{"compound": "bromellite (BeO)", "system": "B_{Be}–B_{Be} center", "method": "DFT-HSE06", "complex binding energy for p-type limit, EF = Ev (energy released on pairing) [eV]": -0.80, "complex binding energy for EF = Ev + Eg/2 (energy released on pairing) [eV]": -0.80, "complex binding energy for neutral defects (energy released on pairing) [eV]": 3.27}